r²SCAN+D3(BJ) gives a neutral selenium-site vacancy (site 1 of 3) in HfTaSe₃Te (P3m1) (24-atom supercell) a mean radial displacement of the defect's first coordination shell (positive outward) of -0.021 angstrom and a largest displacement magnitude among host-lattice atoms of 0.040 angstrom.

DFT-r2SCAN predicts that a neutral nitrogen-site vacancy (site 5 of 6) in gallium aluminum nitride GaAl₅N₆ (Amm2) (48-atom supercell) has a mean radial displacement of the defect's first coordination shell (positive outward) of -0.005 angstrom and a largest displacement magnitude among host-lattice atoms of 0.180 angstrom.